- CH8BeF4LiNO in P21/c, #14: r²SCAN+rVV10 bulk-to-shear modulus ratio 2.04, longitudinal acoustic velocity 4.56 km/s, speed of sound (transverse waves) 2.48 km/s, average acoustic velocity 2.77 km/s, T_Debye 408 K, theoretical minimum κL 1.3 W/m-K
- silver metasilicate (Ag2SiO3) in P212121, #19: r2SCAN meta-GGA average Ag Bader charge 0.63 e, average Si Bader charge 3.31 e, average O Bader charge -1.53 e
- C13H9N5O5Zn in C2/c: r²SCAN+rVV10 shifted to the HSE06 gap zero-frequency electronic refractive index 1.84, electronic contribution to the dielectric constant 3.37, 589 nm refractive index 1.89, long-wavelength refractive-index anisotropy 0.447, birefringence Δn at 589 nm 0.507, Abbe's number 21
- La4Co2Ni5 in P2/m, #10: r2SCAN meta-GGA average La Bader charge 1.24 e, average Co Bader charge -0.59 e, average Ni Bader charge -0.76 e
- Sc3MgGa12 in P4/mmm: r2SCAN meta-GGA imaginary part of the dielectric constant due to interband transitions at 3 eV 13, imaginary part of the dielectric constant due to interband transitions at 5 eV 7.3
- Rb3Ba2RhO6 in C2/m, #12: r2SCAN meta-GGA effective DOS Nv (T = 300 K) 4.6e+20 cm⁻³, valence-band separation Ev1 − Ev2 within the VBM spin channel 0.73 eV, energy distance to the opposite-spin VBM 0.30 eV
- Sc11Co4Al9 in Cmmm, #65: r2SCAN meta-GGA formation energy from the elements -0.47 eV per atom
- TaNbSe3 in P21/m, #11: r2SCAN meta-GGA imaginary part of the dielectric constant due to interband transitions at 0.5 eV 28, imaginary part of the dielectric constant due to interband transitions at 0.75 eV 21, imaginary part of the dielectric constant due to interband transitions at 1 eV 15, imaginary part of the dielectric constant due to interband transitions at 1.25 eV 11, imaginary part of the dielectric constant due to interband transitions at 1.5 eV 7.8, imaginary part of the dielectric constant due to interband transitions at 2 eV 8.8
- Ba2MgB2S6 in C2/m, #12: r2SCAN meta-GGA bulk modulus 45 GPa
- B19 TiPd in Pmma: r2SCAN meta-GGA net spin moment 0.00 μB/atom
- Ba2Nb3WO12 in R-3m, #166: HSE06 hybrid DFT largest sphere-integrated W moment magnitude 0.44 Bohr magnetons
- Zr5AuZn4 in P4/mmm: r2SCAN meta-GGA calculated SOC-corrected band gap 0.00 eV
- Cs2PuI2Cl4 in C2/m, #12: r²SCAN+rVV10 effective mass of electrons 13.00 m₀
- Cu3PtO6 in R3, #146: r2SCAN meta-GGA net spin moment 0.00 μB/atom
- Lu3Au3Sb4 in I-43d, #220: r2SCAN meta-GGA calculated minimum vertical gap between the valence and conduction bands 0.94 eV, calculated SOC-corrected band gap 0.74 eV
- ZnAl2Te4 in I-4: r²SCAN+rVV10 in-plane (ab) electron effective mass 0.52 m₀, me*[001] 0.28 m₀
- Ca3Pt7Si4 in C2/m, #12: r2SCAN meta-GGA Ca-3d N(EF) per eV per Ca atom 0.24, Pt-5d N(EF) per eV per Pt atom 0.25, Si-3p N(EF) per eV per Si atom 0.42
- Hf4CuZn in P4/mmm, #123: r2SCAN meta-GGA bulk modulus 123 GPa
- Ti6VBi in Amm2, #38: r2SCAN meta-GGA (remark: elastically unstable) elastic stiffness constant C11 166 GPa, elastic stiffness constant C12 103 GPa, elastic stiffness constant C13 44.5 GPa, elastic stiffness constant C22 137 GPa, elastic stiffness constant C23 84.2 GPa, elastic stiffness constant C33 164 GPa
- Na3MoBr8 in C222: r²SCAN+U+rVV10 volume 29.8 A^3/atom
- CaPdAu5 in I-4m2, #119: r2SCAN meta-GGA (remark: metallic, and in good metals electrons carry most of the heat) bulk-to-shear modulus ratio 4.18, longitudinal acoustic velocity 3.38 km/s, speed of sound (transverse waves) 1.44 km/s, average acoustic velocity 1.62 km/s, T_Debye 181 K, theoretical minimum κL 0.49 W/m-K
- CaBiCuS3 in P21/m, #11: r2SCAN meta-GGA ∂Eg/∂p 85.5 meV/GPa, calculated band gap volume deformation potential -4.95 eV, calculated hydrostatic deformation potential of the lowest direct gap (dE/d ln V) -4.99 eV, bulk modulus (K) 58.0 GPa
- NaCrTi2O6 in C2/c: r²SCAN+U me* along b 4.8 m₀, effective mass mn* for electrons 17° away from the c axis 6.6 m₀, electron effective mass at 17° from the normal to the bc plane 12 m₀
- Co2OF3 in Cmcm, #63: r²SCAN+U hole mass parallel to the c-axis 5.3 m₀, m*h,b 16 m₀, mh* along a 19 m₀